Simulation summary

- reaction Ti(N(CH3)2)4(g) + 1/2 Si2H6(g) → TiSi(s) + 4 CH3NCH2(g) + 7/2 H2(g): optB88-vdW//rev-vdW-DF2 (remark: this method missed its lab check, putting depositions too far uphill) reaction energy from total electronic energies 5.08 eV, thermodynamic driving force as ΔG of reaction at 200 °C, each gas at 1 bar 0.55 eV, thermodynamic driving force as ΔG of reaction at 300 °C, each gas at 1 bar -0.24 eV, thermodynamic driving force as ΔG of reaction at 400 °C, each gas at 1 bar -1.04 eV
- hydroxylated α-cristobalite SiO2(101) (single silanols, 4.9 OH/nm²), band of the bend of OH bonded to Ge (the higher in wavenumber of 2 such; one mode per cell) at the reacting site after the step Ge-O-H* + Hf(NMe2)4 → Ge-O-Hf(NMe2)3* + HNMe2 (earlier: GeCl4 binds at O-H and loses Cl as HCl, then H2O replaces the grafted group's Cl with OH, releasing HCl (three times)), 1.6 nm² surface cell: DFT-PBEsol (remark: not checked against measurements; the product may have lower forms) IR intensity per cell from the dynamic dipole normal to the surface 6.7 km/mol
- slab model of the monoclinic Hf0.5Zr0.5O2 (111) surface (P21/c, free-standing, 6 cation layers), Hf and Zr in alternate planes, bare, doped with 1 Ge for Hf per 49 Å² cell, dopants in the middle layers: r²SCAN+rVV10 (remark: not checked against measurements) average effective coordination number of Ge 5.7, mean Ge bond distance 1.931 Å, mean Bader charge qB of germanium 2.50 e, mean Δ(bond vector) far from dopants 0.04 Å
- MoSSe bilayer undergoing AbA BcB → AbA CaC interlayer sliding, layers Se-Mo-S (lower) and S-Mo-Se (upper) counted from the bottom, with +4% biaxial strain applied, stacking notation starts at the bottom, capitals mark anions: optB86b-vdW (remark: not checked against measurements; sensitive to the choice of valence shells) interlayer adhesion energy 24.82 meV/Å², potential energy barrier for sliding one layer over the other 19.11 meV per unit cell, sliding energy barrier per unit area 1.961 meV/Å², peak shear stress between the layers 513 MPa